[HSE06] Zn₂CdHgS₃Se (Amm2, orthorhombic), under biaxial strain of +2.25% in the (100) plane: average volume per atom = 24.1 Å3/atom
[PET-OMat-S (machine-learned potential)] PdNi2AgSn2 (Cmmm), +1.6% biaxial strain in the (100) plane: average volume per atom = 18.6 Å3/atom